Formula; Space group; System; Theory; Remark; Formation energy [eV]
K4AuCuAs2; C2/m; Cu_{i} (q = 0) center, 32-atom cell, from the pure elements; HSE; doubtful: it includes the strain energy of another functional's geometry; 2.25
Hf3GaN2; P6_3/mmc; B_{i} (q = 0) center, 48-atom cell, from the pure elements; r2SCAN+SOC; doubtful: it includes the strain energy of another functional's geometry; 0.35
Y6Au5Sn; Cmmm; V_{Y} (q = 0) center (next to 7 Au, 1 Sn and 6 Y), 36-atom cell, from the pure elements; rev-vdW-DF2; doubtful: it includes the strain energy of another functional's geometry; 1.67
TiSn2PtS8; P2/m; H_{i} (q = 0) center, 24-atom cell, from the pure elements; r2SCAN+D3(BJ)-ATM+SOC; -; 0.16
ScAg3Al2; P63/mmc; neutral Al-on-Sc antisite, 36-atom cell, from the pure elements; PET-OMAD-S (machine-learned potential); -; 1.63
CaAu2; Imma; neutral Ca vacancy, 24-atom cell, Ca-rich; PET-OMat-S (machine-learned potential); -; 2.92
Ga4Al3As7; R3; neutral Ga vacancy (site 1 of 2), 56-atom cell, from the pure elements; PBEsol+D3; doubtful: it includes the strain energy of another functional's geometry; 3.61
YPd3Au4; C2/m; Y_{Pd} (q = 0) center (next to 8 Au and 4 Pd), 32-atom cell, from the pure elements; GGA-PBEsol; -; -2.46
NiIn2GeO6; R3; neutral Ni-on-Ge antisite, 40-atom cell, from the pure elements; HSE; -; 3.27
SrPt2O6; P-31m; V_{Pt} (q = 0) center, 27-atom cell, from the pure elements; GGA-PBEsol; -; 6.19
NdSeF; P4/nmm; neutral Cu interstitial, 24-atom cell, from the pure elements; GGA-PBEsol; -; 0.61
Sn4SiGe5; Cm; Si_{Ge} (q = 0) center (site 5 of 5), 30-atom cell, from the pure elements; r²SCAN; -; 0.18
Y5BSe4; I4/m; V_{B} (q = 0) center, 40-atom cell, from the pure elements; r2SCAN+SOC; doubtful: it includes the strain energy of another functional's geometry; 1.72
Rb4MnBr6; R-3c; H_{i} (q = 0) center, 44-atom cell, from the pure elements; PET-OMat-S (machine-learned potential); -; 1.08
Ge3Si6C; Imm2; V_{Ge} (q = 0) center (site 3 of 3), 50-atom cell, from the pure elements; AM05; doubtful: it includes the strain energy of another functional's geometry; 1.74
YNb2Al4; I4/mmm; neutral Al-on-Nb antisite, 28-atom cell, from the pure elements; PET-MAD-S 1.6 (machine-learned potential); -; 0.33